Zr2As3Se (P4mm), S substituting for Se, 1 in 4; DFT (r2SCAN); substitution energy E_sub: -0.25 eV